crystal	symmetry	case	functional	remark	ω_max(Γ) [cm⁻¹]
La2YAlO6	P4/mmm	-	MACE-MPA-0 (machine-learned potential)	without LO-TO splitting	795
TaSe2	-	atomically thin sheet	DFT (PBE)	without LO-TO splitting	253